Computed values

With r2SCAN, we obtain for interstitial H in amorphous InGaZnO4 of low density (4.75 g/cm³) (charge -1, with H bonded to In at 1.88 Å, In at 2.05 Å, and 2.49 Å from the nearest O) (remark: a learned potential made the glass; this method's wavenumbers just missed their lab check) an ω_max of H (harmonic) of 1418 cm⁻¹ and a Bader charge of the hydrogen atom of -0.48 e.